formula & space group & functional & E_f [eV per atom] \\
\hline
Ca7Ta16PoO48 & Cm & r2SCANh & -3.12 \\
Ta3Nb2O11ClF & Cmcm & r2SCAN+D4 & -2.92 \\
Mg2InSbN4 & Pmn21 & r²SCAN & -0.45 \\
CrCo2 & P63/mmc & revTPSS & 0.11 \\
ThCu2As2 & P-3m1 & r²SCAN & -0.75 \\
BiAlWO6 & P3 & r²SCAN & -2.33 \\
V7Ir & I4/mmm & r²SCAN & -0.31 \\
Ba5Zn3 & I4/mcm & PBEsol & -0.08 \\
CdIn2Se4 (cadmium indium selenide) & P4122 & r2SCAN+rVV10 & -0.67 \\
Y3Ni2C4I & Amm2 & r²SCAN & -0.53 \\
ZnAl & P63/mmc & r²SCAN & 0.02 \\
TlLaGe2O6 & C2/c & r²SCAN & -2.17 \\